{"compound": "Na2Sc3Te6(001) surface", "space_group": "C2/m", "method": "r2SCAN+rVV10", "surface energy [J m-2]": 0.36}
{"compound": "Ti3Hg3O(311) surface", "space_group": "Fd-3m", "method": "r2SCAN+rVV10", "remark": "perhaps lowered by a distortion", "surface energy [J m-2]": 0.98}
{"compound": "CaZrN2(10-14) surface", "space_group": "R-3m", "method": "r2SCAN+rVV10", "surface energy [J m-2]": 1.28}
{"compound": "Ba3La4O9(22-1) surface", "space_group": "Cc", "method": "r2SCAN", "surface energy [J m-2]": 0.75}
{"compound": "LiSr4B3N6", "space_group": "Im-3m", "system": "(110) surface", "method": "r2SCAN", "remark": "may be polar", "surface energy [J m-2]": 1.30}
{"compound": "WRu3(10-13) surface", "space_group": "P6_3/mmc", "method": "r2SCAN", "surface energy [J m-2]": 2.94}
{"compound": "ZrNb5C4(001) surface", "space_group": "C2/m", "method": "LDA", "surface energy [J m-2]": 3.01}
{"compound": "ZrPdGa2", "space_group": "Cmcm", "system": "(010) surface", "method": "r2SCAN", "surface energy [J m-2]": 1.19}
{"compound": "MnB2O4(102) surface", "space_group": "Pbcn", "method": "r2SCAN+U", "surface energy [J m-2]": 0.57}
{"compound": "CuPdS2(103) surface", "space_group": "P4_2/mmc", "method": "r2SCAN", "surface energy [J m-2]": 0.64}
{"compound": "Zr2AlSi2(110) surface", "space_group": "P4/mbm", "method": "r2SCAN", "surface energy [J m-2]": 1.45}
{"compound": "TaSi15B8P8(20-3) surface", "space_group": "C2", "method": "r2SCAN", "surface energy [J m-2]": 1.71}
{"compound": "Zr2TcCo", "space_group": "Fm-3m", "system": "(211) surface", "method": "r2SCAN", "surface energy [J m-2]": 2.46}
{"compound": "MnV2O4", "space_group": "Fd-3m", "system": "(310) surface", "method": "r2SCAN", "remark": "may be polar", "surface energy [J m-2]": 1.51}
{"compound": "Ir3S8(10-11) surface", "space_group": "R-3", "method": "r2SCAN+rVV10", "surface energy [J m-2]": 1.17}
{"compound": "erbium orthoaluminate (ErAlO3)", "space_group": "Pnma", "system": "(120) slab", "method": "r2SCAN", "surface energy [J m-2]": 1.92}
{"compound": "Ba12Ga3O4(301) surface", "space_group": "Im-3", "method": "r2SCAN+rVV10", "surface energy [J m-2]": 0.56}
{"compound": "Bi2Ru2O7", "space_group": "Fd-3m", "system": "(111) surface", "method": "r2SCAN", "surface energy [J m-2]": 1.03}
{"compound": "Ti3Ni4Zn(0001) surface", "space_group": "R-3m", "system": "no spin", "method": "r2SCAN", "surface energy [J m-2]": 1.83}
{"compound": "TiNb3O6(21-31) surface", "space_group": "R-3", "method": "r2SCAN", "surface energy [J m-2]": 1.15}
{"compound": "Hf3NbMn8", "space_group": "P3m1", "system": "(10-11) surface", "method": "r2SCAN", "surface energy [J m-2]": 2.28}
{"compound": "Gd8MnAl7O24(02-3) surface", "space_group": "P-1", "method": "r2SCAN", "surface energy [J m-2]": 1.44}
{"compound": "MnNi7As2(101) surface", "space_group": "I4/mmm", "method": "r2SCAN", "surface energy [J m-2]": 1.63}
{"compound": "HfZr3O(01-12) surface", "space_group": "R-3", "method": "r2SCAN", "surface energy [J m-2]": 1.99}